At the rev-vdW-DF2 with spin-orbit coupling level, AbA-BcB-AbA-BcB-AbA-BcB-stacked 6-layer WSe2 (stacking notation starts at the bottom, capitals mark anions) (remark: not checked against measurements) shows a layer 6 contribution to the VBM (layers counted from the bottom) of 3 %, an E_CBM at wave vector 0.56 × ΓK w.r.t. the vacuum above the top surface of -4.162 eV, a layer 1 contribution to the CBM (layers counted from the bottom) of 6 %, a layer 2 contribution to the CBM (layers counted from the bottom) of 14 %, a layer 3 contribution to the CBM (layers counted from the bottom) of 29 % and a layer 4 contribution to the CBM (layers counted from the bottom) of 23 %.
According to r2SCAN+rVV10, a 6-layer stack of BN in Ab Bc Ca Ab Bc Ca stacking (stacking notation starts at the bottom, capitals mark anions) (remark: not checked against measurements) has a layer 6 contribution to the VBM (layers counted from the bottom) of 0.00 %, a conduction band edge at M with respect to the vacuum level above the slab of -1.073 eV, a layer 1 contribution to the CBM (layers counted from the bottom) of 0.00 %, a layer 2 contribution to the CBM (layers counted from the bottom) of 2 %, a layer 3 contribution to the CBM (layers counted from the bottom) of 9 % and a layer 4 contribution to the CBM (layers counted from the bottom) of 24 %.